{"compound": "isolated slab with 8 metal-atom layers built from bulk ferroelectric Pca21 ZrO₂ in the (010) orientation", "system": "polar axis: c, surface substitution: one O by 2 F, substitutions per face: 2, cell area: 27 Å²", "method": "r2SCAN+rVV10", "remark": "not checked against measurements", "average bond length of 2-fold coordinated surface F [angstrom]": 2.14, "average net atomic charge (Bader) of surface fluorine with 2 cation neighbors [e]": -0.75}
{"compound": "a free-standing (010) film of 8 cation layers cut from polar orthorhombic (Pca21) Hf0.5Zr0.5O2", "system": "polar axis c, Hf and Zr in alternate planes, with 2 × (O replaced by 2 F) on each face per 27 Å² cell", "method": "r2SCAN+rVV10", "remark": "not checked against measurements", "average bond length of 2-fold coordinated surface F [angstrom]": 2.13, "average net atomic charge (Bader) of surface fluorine with 2 cation neighbors [e]": -0.74, "average bond length of 4-fold coordinated surface O [angstrom]": 2.20, "average net atomic charge (Bader) of surface oxygen with 4 cation neighbors [e]": -1.33}